DFT results

Task: estimate the non-SCC DFTB (tight binding) result for diamond (C) (+4.5% uniaxial strain along [001], other dimensions held).
Answer: energy relative to the unstrained cell 37.86 meV/atom and uniaxial stress, positive in tension 46.14 GPa